According to r2SCAN, the Cl_F defect in trigonal F6NbRb2 (P-3m1) (sublattice concentration 1/18) has a substitution energy E_sub of 2.27 eV.
At the BEEF-vdW level, the Ag_Pt defect in tetragonal FeNi9Pt2 (P4/mmm) (sublattice concentration 1/8) (remark: doubtful: it includes the strain energy of another functional's geometry) shows a substitution energy E_sub of 1.05 eV.
According to PET-OMat-S+D3(BJ) (machine-learned potential), the Be_Mg defect (2-fold site) in monoclinic B7Mg (C2/m) (sublattice concentration 1/8) has a substitution energy E_sub of 1.70 eV.
According to PBEsol, the Cd_In defect in trigonal AuBiInNi3 (P3m1) (sublattice concentration 1/6) has a substitution energy E_sub of 0.24 eV.